{"compound": "zero-bias junction of FE Hf0.5Zr0.5O2(001) (Pca2_1) with Ta-terminated TaN(111) on both sides", "system": "8 cation planes thick, ordered alloy, rock-salt TaN strained to fit the film, abrupt single-domain model, polarization counted from cubic fluorite, with 1 O removed for each outermost cation at its top interface, polarized away from the top interface", "method": "PBEsol on r2SCAN+rVV10 geometries", "remark": "not checked against measurements", "out-of-plane electric field in the film (negative if it opposes the polarization) [MV/cm]": 1.8}
{"compound": "Cu in place of one Ti atom 1.1 Å below the Si/Ti-terminated Ti5Si3(0001) surface", "method": "BEEF-vdW on rescaled rev-vdW-DF2 geometries", "remark": "the same calculation in rev-vdW-DF2 missed its lab check on pure metals", "substitution energy (Cu taken from solid Cu, Ti returned to solid Ti) [eV]": 1.78, "segregation energy (from the like site 3.8 Å deep, negative if this site is favored) [eV]": 0.33}
{"compound": "Si(111), with one OH on each top Si atom", "system": "band of the bend of OH bonded to Si (4 modes per cell) at the reacting site after the step O-H* + SiMe3(NMe2) → O-SiMe3* + HNMe2, 1.2 nm² cell", "method": "rev-vdW-DF2", "remark": "not checked against measurements; an idealized termination; the product may have lower forms", "infrared intensity (per cell, field normal to the surface) [km/mol]": 82}
{"compound": "4H-SiC", "space_group": "P63mc", "system": "O on C's site next to Si on C's site, in its lowest form at each charge", "method": "r2SCAN", "remark": "its two charges lie on unlike sites or axes; not checked against measurements", "transition level above valence band (+2/0) [eV]": 1.18, "pressure coefficient of the transition level's height above the valence band (+2/0) [meV/GPa]": 6, "pressure coefficient of the transition level's depth below the conduction band (+2/0) [meV/GPa]": -4}
{"compound": "Li-Ti codoped zincblende GaN with 4.17% and 8.33% of the cations replaced, respectively", "system": "cell and ions relaxed to zero stress, single Ga42Ti4Li2N48 SQS cell", "method": "PBEsol", "remark": "not checked against measurements", "energy relative to the wurtzite phase [meV per formula unit]": 39.6}
{"compound": "amorphous In2O3", "system": "In atom (bonded to 4 O; to 5 O without the defect; 3.16 Å from the defect) at interstitial H (charge -1; as H on metal; nearest metals In at 1.9 Å, In at 2.7 Å, In at 2.9 Å, In at 3.1 Å and In at 3.2 Å)", "method": "r2SCAN", "remark": "not checked against measurements; a learned potential made the glass; usually not the lowest form at this charge; without the cell's charged background, about 0.2 eV higher per unit of positive charge; with the core hole its sign may differ", "initial-state In 1s binding-energy shift (relative to its element's mean in the defect-free film) [eV]": 0.17, "initial-state In 1s binding-energy shift (relative to the same atom without the defect) [eV]": -0.06}
{"compound": "SiF4 adsorbed on fluorinated bixbyite Y2O3(111), with 3.1 bridging F per nm²", "system": "coverage 0.52 per nm², intact", "method": "r2SCAN+rVV10 in VASP", "remark": "not checked against measurements", "adsorption energy (negative if bound) [eV]": -2.23}
{"compound": "amorphous In-Zn oxide (In:Zn = 5:1)", "system": "In atom (bonded to 5 O; 3.91 Å from the defect) at an O vacancy with one H 2.8 Å away (charge -1; as H on metal; the missing O was bonded to 3 In; the metals nearest to the vacant site are In at 1.5 Å, In at 1.9 Å, In at 2.3 Å, In at 2.8 Å and In at 3.4 Å)", "method": "HSE06 on r2SCAN geometries", "remark": "such values missed their lab check, which had only other elements; a learned potential made the glass; metals trap two of the electrons, and in HSE06 such forms are almost never as stable as charge +1", "quadrupole coupling C_Q of ¹¹⁵In [MHz]": -153}